First-principles data

| compound | space group | method | average distance from Cu to its 8 nearest neighbors [Å] |
|---|---|---|---|
| Sr₂Cu₃AgTe₄ | C222, No. 21 | hybrid DFT (HSE06) | 2.848 |
| Sm₆ZnCu₂Al₃ | Cmmm, No. 65 | DFT (PBEsol) | 3.061 |
| Sr₂CuAg₃Te₄ | C222, No. 21 | hybrid DFT (HSE06) | 2.908 |
| Sc₃Zr₃Ru₃Cu₂Pt | Imm2, No. 44 | DFT (PBEsol) | 2.781 |